First-principles data

With HSE06 (relaxed in HSE06), we obtain for chlorine interstitial defect in amorphous In-Ga-Zn oxide of metal composition In:Ga:Zn = 1:4:1 (site mean, E_F set to the CBM, μ = ½E(Cl2)) (remark: a learned potential made the glass; not checked against measurements) a ΔE_f (charge -1) of -0.95 eV.

Calculations on a Zn atom (bonded to 5 O; 3.96 Å from the defect) at an O vacancy holding two H (charge +2; as one H on metal and a hydroxyl; the missing O was bonded to 4 Zn; nearest metals Zn at 1.9 Å, Zn at 1.9 Å, Zn at 2.0 Å, Zn at 2.0 Å and Ga at 3.6 Å) in a-In–Ga–Zn–O with cation ratio In:Ga:Zn = 5:1:6 with DFT-r2SCAN (remark: not checked against measurements; a learned potential made the glass; without the cell's charged background, about 0.2 eV higher per unit of positive charge; with the core hole its sign may differ) yield a Zn 1s binding energy shift in the initial-state approximation, relative to the Zn mean in the pristine film of -0.15 eV and an initial-state zinc 1s core-electron binding energy minus that of the same atom without the defect of 0.15 eV.

With r²SCAN+rVV10, we obtain for the band of the rock of CH3 bonded to C (mixed with the rock of CH2 bonded to C and N; the lower in wavenumber of 2 such; one mode per cell) at the reacting site before the step N-Hf(NH2)(NEtMe)2* + NH3 → N-Hf(NH2)2(NEtMe)* + HNEtMe (earlier: Hf(NEtMe)4 binds at N-H and loses NEtMe as HNEtMe, then NH3 replaces the grafted group's NEtMe with NH2, releasing HNEtMe) on β-Si3N4(0001) (NH2: 6.0 nm⁻², NH: 6.0 nm⁻²) (in-plane cell area of 1.5 nm²) a proportion of the band due to the named motion of 46 %.

Calculations on Si_Ga–Te_P in cubic GaP (charge 0, C3v symmetry, local vibrational mode: the 3rd highest of 3, mostly of atoms other than the defect's Si, in a phonon gap) with HSE06 at r²SCAN's lattice (remark: its lab check passed, but had no case like this) yield a vibrational wavenumber in the harmonic approximation using a cell with 64 sites and a single k point of 309 cm⁻¹.